First-principles data

[r2SCAN+rVV10] bare (010) surface of β-Ga2O3, band of the antisymmetric deformation of CH3 bonded to Si (mixed with the umbrella of CH3 bonded to N; 6 modes per cell) at the reacting site after the step SiMe3(NMe2) → SiMe3* + NMe2*, 1.4 nm² surface cell (remark: such values missed their lab check in r2SCAN+rVV10; the product may have lower forms): lowest harmonic frequency in the band = 1423 cm-1, highest harmonic normal-mode frequency within the band = 1471 cm-1
[r2SCAN+rVV10] β-Si3N4(0001) (NH2: 6.0 nm⁻², NH: 6.0 nm⁻²), band of the rock of CH3 bonded to O (4 modes per cell) at the reacting site after the step N-H* + SiPh(OMe)3 → N-SiPh(OMe)2* + MeOH, 1.5 nm² surface cell (remark: such values missed their lab check in r2SCAN+rVV10; the product may have lower forms): lowest harmonic frequency in the band = 1172 cm-1, highest harmonic normal-mode frequency within the band = 1199 cm-1
[r2SCAN+rVV10] bare monoclinic ZrO2(-111), band of the symmetric C-H stretch of CH3 bonded to Si (3 modes per cell) at the reacting site after the step SiMe3(NMe2) → SiMe3* + NMe2*, 1.3 nm² cell (remark: such values missed their lab check in r2SCAN+rVV10; the product may have lower forms): lowest harmonic frequency in the band = 3001 cm-1, highest harmonic normal-mode frequency within the band = 3007 cm-1
[r2SCAN+rVV10] trimethylsilylated α-cristobalite SiO2(101) (2.4 OSiMe3/nm², 2.4 OH/nm²), band of the antisymmetric Si-C stretch of CH3 bonded to Si (mixed with the rock of CH3 bonded to Si; 3 modes per cell), 1.6 nm² surface cell (remark: such values missed their lab check in r2SCAN+rVV10; one of several forms of this termination; less sure, as it couples to atoms that were held): lowest harmonic frequency in the band = 681 cm-1, highest harmonic normal-mode frequency within the band = 714 cm-1
[r2SCAN+rVV10] Ru(0001), with a quarter layer of O in hcp hollows (2×2), band of the antisymmetric deformation of CH3 bonded to Ru (mixed with the antisymmetric deformation of CH3 bonded to In; 2 modes per cell) at the reacting site after the step InMe3 → InMe2* + Me*, 1.0 nm² cell (remark: such values missed their lab check in r2SCAN+rVV10; the product may have lower forms): lowest harmonic frequency in the band = 1424 cm-1, highest harmonic normal-mode frequency within the band = 1428 cm-1
[r2SCAN+rVV10] clean (111) surface of iridium, band of the C-H stretch of CH bonded to two C and Ru (the higher in wavenumber of 2 such; 6 modes per cell) at the reacting site after the step Ru(EtCp)2 → C14H17Ru* + H* (Ru(EtCp)2 dissociates at a C-H bond of an ethyl's CH3), 1.0 nm² surface cell (remark: such values missed their lab check in r2SCAN+rVV10; the product may have lower forms): lowest harmonic frequency in the band = 3199 cm-1, highest harmonic normal-mode frequency within the band = 3228 cm-1
[r2SCAN+rVV10] otherwise H-covered Si(001)-2×1, band of the antisymmetric deformation of GeH3 bonded to Ge (2 modes per cell) at the reacting site after the step Ge2H6(g) → Ge2H5* + H* (at the two atoms of one dimer (bare Si and bare Si)), 2.4 nm² cell (remark: the product may have lower forms): lowest harmonic frequency in the band = 879 cm-1, highest harmonic normal-mode frequency within the band = 883 cm-1
[r2SCAN+rVV10] bare InAs(110), band of the umbrella of CH3 bonded to Si (3 modes per cell) at the reacting site after the step SiMe3(NMe2) → SiMe3* + NMe2*, 1.6 nm² cell (remark: the product may have lower forms): lowest harmonic frequency in the band = 1238 cm-1, highest harmonic normal-mode frequency within the band = 1260 cm-1, harmonic wavenumber for polarization perpendicular to the surface = 1250 cm-1, harmonic frequency ω as probed by a surface-parallel IR field = 1242 cm-1
[r2SCAN+rVV10] W(110), with half a layer of O in threefold hollows (2×1), band of the rock of CH3 bonded to Si (mixed with the antisymmetric Si-C stretch of CH3 bonded to Si; the 2nd highest in wavenumber of 3 such; 2 modes per cell) at the reacting site after the step SiMe3(NMe2) → SiMe3* + NMe2*, 1.1 nm² cell (remark: such values missed their lab check in r2SCAN+rVV10; the product may have lower forms): lowest harmonic frequency in the band = 757 cm-1, highest harmonic normal-mode frequency within the band = 767 cm-1
[r2SCAN+rVV10] AlN(0001) with H2O on one quarter of the topmost Al atoms and OH on all the others, band of the Al-O stretch of OH2 bonded to Al (mixed with the motion of the slab's own bonds; 3 modes per cell), 1.0 nm² surface cell (remark: the slab has an unscreened polarization field; noisy force constants): lowest harmonic frequency in the band = 599 cm-1, highest harmonic normal-mode frequency within the band = 608 cm-1, harmonic wavenumber for polarization perpendicular to the surface = 607 cm-1, harmonic frequency ω as probed by a surface-parallel IR field = 602 cm-1
[r2SCAN+rVV10] amorphous InGaZnO4 with 6.9 OH per nm², band of the symmetric C-H stretch of CH2 bonded to C and O (3 modes per cell) at the reacting site after the step O-H* + Si(OEt)4 → O-Si(OEt)3* + EtOH, 1.2 nm² cell (remark: such values missed their lab check in r2SCAN+rVV10; one small patch, and a learned potential made the glass; the product may have lower forms): lowest harmonic frequency in the band = 2985 cm-1, highest harmonic normal-mode frequency within the band = 3019 cm-1
[r2SCAN+rVV10] hydroxylated (001)-oriented monoclinic HfO2 surface with 7.6 × 10¹⁴ bridging OH/cm², band of the bend of OH bonded to two Hf (mixed with the antisymmetric Hf-O stretch of O bonded to three Hf; the 3rd highest in wavenumber of 4 such; 2 modes per cell) at the reacting site after the step O-H* + O-HfCl3* → (O)2HfCl2* + HCl (earlier: HfCl4 binds at O-H and loses Cl as HCl; one surface proton had also moved), 1.1 nm² surface cell (remark: such values missed their lab check in r2SCAN+rVV10; the product may have lower forms): lowest harmonic frequency in the band = 726 cm-1, highest harmonic normal-mode frequency within the band = 741 cm-1